{"formula": "Zn_Hf near the a-HfO2/a-InGa3Zn2O8 interface", "case": "6-coordinated site (all O) in amorphous InGa3Zn2O8, 0.1 Å away from interface 1", "xc": "HSE06", "remark": "one site in one model; shallow levels aren't counted; includes a wider rearrangement of the stack; its depth differs with its charge", "stable charge with the Fermi level at the VBM of amorphous InGa3Zn2O8 [e]": 2, "stable charge with the Fermi level at the CBM of amorphous InGa3Zn2O8 [e]": -2}
{"formula": "N_O near the a-Al2O3/a-InGa3Zn2O8 interface", "case": "2.5 angstroms inside the InGa3Zn2O8 (amorphous) from interface 1", "xc": "HISS", "remark": "one site in one model; shallow levels aren't counted; includes a wider rearrangement of the stack; a more oxidized form may be more stable", "stable charge with the Fermi level at the VBM of amorphous InGa3Zn2O8 [e]": 5, "stable charge with the Fermi level at the CBM of amorphous InGa3Zn2O8 [e]": -1}